DFT results

MoOCl3 (P21/c) | r2SCAN+U+rVV10 | density of states effective mass for electrons 15 m₀ | electron effective density of states (Nc) at 300 K 1.5e+21 cm^-3 | separation between the lowest conduction band and the next one of the same spin 0.00 eV | hole mass 9.4 m₀ | hole DOS effective mass 11 m₀ | NV (300 K) 8.7e+20 cm^-3
C₁₆H₂₂O₁₄P₄Pr₂ (P1̄) | r2SCAN+rVV10 | density of states effective mass for electrons 2.9 m₀ | electron effective density of states (Nc) at 300 K 1.2e+20 cm^-3 | CB1–CB2 separation 0.30 eV | hole mass 3.9 m₀ | hole DOS effective mass 5.4 m₀ | NV (300 K) 3.1e+20 cm^-3